Crystal, Space group, Method, Result
ScNbAs2, R3m, DFT-r2SCAN, atomic volume 19.0 Å³/atom
HfNi12Zn2Ga, P4/mmm, DFT-r2SCAN, shear modulus 87.4 GPa; Young's modulus 228 GPa; lateral contraction ratio ν 0.31; crystal density 9.83 g/cm^3; bulk modulus 196 GPa; universal anisotropy index (5G_V/GR + KV/KR − 6) 1.1